DFT results

Formula  System  Functional  Remark  E<sub>b</sub> for polarization switching [meV per 5-atom cell]
α-In<sub>2</sub>Se<sub>3</sub>-structured Ga<sub>2</sub>O<sub>3</sub> single layer  uniform polarization reversal at fixed lattice  r2SCAN+rVV10  not checked against measurements  83.65